First-principles data

ZrTiS2Se2 [C2/m] by rev-vdW-DF2 -> calculated bandgap energy 0.0 eV
(10-10)-oriented Pt2Pd7 surface [P-62m], d_slab = 19.7 Å by mTASK -> calculated bandgap energy 0.0 eV
WMo2Se4Te2 [Cm], sheet, 1 layer by HSE06+D3(BJ) -> calculated bandgap energy 1.8 eV
B4PAs2Sb [R3m], (11-20) surface, 5.1 Å film by DFT-HSE06 -> calculated bandgap energy 0.0 eV
MnPtSe3S [Pm] by SCAN+rVV10 (remark: doubtful: the cell isn't fully relaxed) -> calculated bandgap energy 0.0 eV
ZrICl [C2/m] by revTPSS -> calculated bandgap energy 0.5 eV
(0001)-oriented BiF3 surface [P-3c1], d_slab = 3.6 Å by DFT-r2SCAN -> calculated bandgap energy 4.1 eV
ZrTiB [Cm] by rSCAN -> calculated bandgap energy 0.0 eV
Ti3W3Al2 [R32] by DFT-HSE06 -> calculated bandgap energy 0.0 eV
(010)-oriented Ag5In2Sn2 surface [P-1], d_slab = 10.1 Å by DFT-r2SCAN -> calculated bandgap energy 0.0 eV
TiNb3C2P2 [P3m1], (11-20) surface, 6.5 Å film by r2SCAN+SOC -> calculated bandgap energy 0.0 eV
FrCuO2 [Cmcm] by DFT-r2SCAN -> calculated bandgap energy 1.3 eV
Sr3As2 [P-3m1] by DFT-HSE06 -> calculated bandgap energy 1.1 eV
SiGe8C [Cm] by DFT-r2SCAN -> calculated bandgap energy 0.0 eV
(100)-oriented Ti2VSi2 surface [P4/mbm], d_slab = 12.9 Å by DFT-PBEsol -> calculated bandgap energy 0.0 eV
BaMg2P2O8 [P-3] by DD-RSH-CAM -> calculated bandgap energy 9.5 eV
(010)-oriented MoBiO4 surface [Pnc2], d_slab = 5.4 Å by DFT-r2SCAN (remark: doubtful: the gap is so narrow that the bands may be crossed or inverted) -> calculated bandgap energy 0.0 eV
PtSe2Br2 [C2/m], sheet, 3 layers by GW (G₀W₀@r2SCAN) -> calculated bandgap energy 1.7 eV
Cu2TlInTe4 [C2] by DFT-r2SCAN -> calculated bandgap energy 0.0 eV
PdTeI2 [P21/m] by PBEsol+DMFT -> calculated bandgap energy 0.0 eV
PdSnSe2 [R-3m] by DFT-HSE06 -> calculated bandgap energy 0.0 eV
Ge3N4, (0001) thin film, about 8 Å thick, with phosphorus in place of the outermost nitrogen by DFT-HSE06 -> calculated bandgap energy 2.1 eV
SrPtIn, (001) thin film, slab thickness of about 14 Å, surface indexed in the ordered cell by DFT-HSE06 -> calculated bandgap energy 0.0 eV
GaAl3InBP6 [Cm] by DFT-HSE06 -> calculated bandgap energy 1.6 eV